Computed values

With r²SCAN+rVV10, we obtain for the (011) surface of Y₃SiTe₂ (space group Immm, orthorhombic) (top layer half a layer of Y, then Te) a surface energy of 1.13 J/m². With DFT-r2SCAN, we obtain for the (110) surface of chalcopyrite copper aluminium disulphide (top layer CuAlS₂, then CuAlS₂) a surface energy of 0.64 J/m². Calculations on the (313̄) surface of Sc₃Au₂Ga₄ (space group C2/m, monoclinic) (top layer Sc₃Au₂Ga₄, then Sc₃Au₂Ga₄) with DFT-r2SCAN yield a surface energy of 1.45 J/m². Calculations on the (001) surface of ZrNbCo₂ (space group P2₁/m, monoclinic) (top layer Zr, then Co) with DFT-r2SCAN yield a surface energy of 2.20 J/m². Calculations on the (10-1) surface of Ti2NbC2 (space group C2/c) (ending in Ti2NbC2 over Ti2NbC2) with DFT-r2SCAN yield a surface energy of 2.02 J/m². With DFT-r2SCAN, we obtain for the (001) surface of Ca₃InP₃ (space group Pnma, orthorhombic) (top layer Ca, then Ca and P) a surface energy of 0.68 J/m². Calculations on the (101̄0) surface of Sr₃Se₂S (space group P3̄m1, trigonal) (top layer Se (out of SrSe), then Sr (out of SrSe) and SrS) with r²SCAN+rVV10 yield a surface energy of 1.16 J/m². Calculations on the (331) surface of cubic ceric oxide (top layer O, then Ce) with DFT-r2SCAN yield a surface energy of 1.09 J/m². Experiment gives CeO2 (Fm-3m) a mean surface energy of 0.86 J/m² (surface enthalpy, hydrated surface, averaged over facets, calorimetry on nanoparticles). With DFT-r2SCAN, we obtain for the (100) surface of gallium monophosphide (top layer half a layer of Ga, then P) a surface energy of 1.26 J/m². As measured, it has a surface energy of 2.6 J/m² (single crystal, (100) face, indentation bend fracture). With r²SCAN+rVV10, we obtain for the (010) surface of C₁₀H₁₈N₂O₇ (space group Pc, monoclinic) (top layer H (out of CHO), then O (out of CO), HO (out of H₂O), H (out of H₂O), CH, C (out of CO), CO (out of CHO) and C) a surface energy of 0.26 J/m². Calculations on the (10-1) surface of Hf2NiP (space group P21/m) (ending in 2 Hf over NiP) with DFT-r2SCAN yield a surface energy of 1.92 J/m². With DFT-r2SCAN, we obtain for the (001) surface of Ba₈RhPtAu₂ (space group P2/m, monoclinic) (top layer half a layer of Au, then 2 Ba) a surface energy of 0.47 J/m². With DFT-r2SCAN, we obtain for the (131) surface of Sc₆Se₂S₃ (space group C2/m, monoclinic) (top layer Sc₆Se₂S₃, then Sc₆Se₂S₃) a surface energy of 0.63 J/m². Calculations on the (11-20) surface of MgZnO2 (space group R-3m) (ending in MgZnO2 over MgZnO2) with DFT-r2SCAN yield a surface energy of 2.04 J/m². With DFT-r2SCAN, we obtain for the (101) surface of D022 TaAl3 (space group I4/mmm) (ending in half a plane of Al over Al and Ta) a surface energy of 2.04 J/m². With r²SCAN+U, we obtain for the (0001) surface of Ba3NiSb2O9 (space group P63/mmc) (ending in half a plane of Ni over BaO3) a surface energy of 1.04 J/m². Calculations on the (210) surface of cubic strontium hafnium oxide (space group Pm3̄m, cubic) (top layer half a layer of SrO, then HfO₂) with DFT-r2SCAN yield a surface energy of 1.49 J/m². With DFT-r2SCAN, we obtain for the (001) surface of Zr2V2C3 (space group C2/m) (ending in V over C) a surface energy of 2.38 J/m². With DFT-r2SCAN, we obtain for the (101) surface of Ti₃Pt₄Bi₂Sb₂ (space group I4̄2m, tetragonal) (top layer half a layer of Bi, then Pt) a surface energy of 1.33 J/m². Calculations on the (010) surface of C₁₂H₈N₂O₆U (space group Cc, monoclinic) (top layer half a layer of O, then H (out of C₂OH), half a layer of C, H, C₂O (out of C₂OH), half a layer of O and C) with r²SCAN+rVV10 yield a surface energy of 0.16 J/m². Calculations on the (101̄) surface of KNdGeS₄ (space group P2₁, monoclinic) (top layer Nd, then S) with r²SCAN+rVV10 yield a surface energy of 0.50 J/m². Calculations on the (021) surface of Ba2VN3 (space group Cmce) (ending in Ba over N, Ba, N, V, N and BaN2) with DFT-r2SCAN yield a surface energy of 0.87 J/m². Calculations on the (110) surface of Eu₃Ag₂ (space group P4/mbm, tetragonal) (top layer half a layer of Eu, then Eu) with DFT-r2SCAN yield a surface energy of 0.68 J/m². Calculations on the (112) surface of ZrIn₃ (space group I4/mmm, tetragonal) (top layer ZrIn₃, then ZrIn₃) with DFT-r2SCAN yield a surface energy of 1.03 J/m². Calculations on the (101̄) surface of discandium trisulfide (space group C2/m, monoclinic) (top layer Sc₂S₃, then Sc₂S₃) with DFT-r2SCAN yield a surface energy of 0.57 J/m². Calculations on the (010) surface of SrAuAl₂ (space group Cmcm, orthorhombic) (top layer Sr, then 2 Al) with DFT-r2SCAN yield a surface energy of 0.76 J/m². With r²SCAN+rVV10, we obtain for the (001) surface of RbSb2 (space group C2/m) (ending in Sb over Rb) a surface energy of 0.22 J/m². Calculations on the (0001) surface of glaserite-type Cs₃NaMo₂O₈ (top layer half a layer of Cs, then O) with DFT-r2SCAN yield a surface energy of 0.30 J/m². Calculations on the (01-12) surface of Mn3CrO6 (space group R-3) (ending in O over O and Mn) with r²SCAN+U yield a surface energy of 1.30 J/m². Calculations on the (001) surface of dipotassium fluorophosphate (space group Pnma, orthorhombic) (top layer K, then 2 O) with DFT-r2SCAN yield a surface energy of 0.40 J/m². Calculations on the (010) surface of CdC₆O₄Cl₂·3H₂O (space group C2/c, monoclinic) (top layer 2 H, then half a layer of O₄H₄ and 2 Cl) with r²SCAN+rVV10 yield a surface energy of 0.27 J/m². Calculations on the (10-11) surface of Mn4B2S6O25 (space group P-3) (ending in O (out of MnO3) over half a plane of O, S, MnO2 (out of MnO3) and O) with r²SCAN+U yield a surface energy of 0.42 J/m².